Simulation summary

crystal	symmetry	case	theory	remark	energy relative to the ferromagnetic start [meV per Cr atom]
CrO2	Pnma	no spin	PBE	doubtful: it includes the strain energy of another functional's geometry	521.6